{"formula": "TiVW", "sg": "P3m1", "xc": "r2SCAN meta-GGA", "formation energy per atom [eV per atom]": -0.02}
{"formula": "URhSi", "sg": "Pnma", "xc": "r2SCAN meta-GGA", "formation energy per atom [eV per atom]": -0.80}
{"formula": "EuNiIO6", "sg": "P312", "xc": "r2SCAN meta-GGA", "formation energy per atom [eV per atom]": -1.42}
{"formula": "La2PdSi3", "sg": "P6/mmm", "xc": "r2SCAN meta-GGA", "formation energy per atom [eV per atom]": -0.98}
{"formula": "La6MnSb15", "sg": "Imm2", "xc": "r2SCAN+rVV10", "formation energy per atom [eV per atom]": -0.87}
{"formula": "Ti2Mn2Rh2GeSi", "sg": "P-4m2", "xc": "r2SCAN meta-GGA", "formation energy per atom [eV per atom]": -0.62}
{"formula": "Mg4CuAu3", "sg": "R-3m", "xc": "r2SCAN meta-GGA", "formation energy per atom [eV per atom]": -0.48}
{"formula": "SrY4Zn5", "sg": "P4/mmm", "xc": "r2SCAN meta-GGA", "formation energy per atom [eV per atom]": -0.34}
{"formula": "SrIrSi", "sg": "Cmce", "xc": "r2SCAN meta-GGA", "formation energy per atom [eV per atom]": -0.87}
{"formula": "C3H9AlCl3P", "sg": "P21/m", "xc": "r2SCAN+rVV10", "formation energy per atom [eV per atom]": -0.63}
{"formula": "Mg3Al5", "sg": "P63/mmc", "xc": "r2SCAN meta-GGA", "formation energy per atom [eV per atom]": 0.07}
{"formula": "TaRuOsAl", "sg": "F-43m", "xc": "r2SCAN meta-GGA", "formation energy per atom [eV per atom]": -0.75}
{"formula": "Nb5Si3N", "sg": "P63/mcm", "xc": "r2SCAN meta-GGA", "formation energy per atom [eV per atom]": -0.86}
{"formula": "Tl2Pb3US6", "sg": "C2/m", "xc": "r2SCAN+rVV10", "formation energy per atom [eV per atom]": -0.89}
{"formula": "Ba2RuNbO6", "sg": "Fm-3m", "xc": "r2SCAN meta-GGA", "formation energy per atom [eV per atom]": -2.69}
{"formula": "MgZn2Rh3O8", "sg": "R-3m", "xc": "r2SCAN meta-GGA", "formation energy per atom [eV per atom]": -1.46}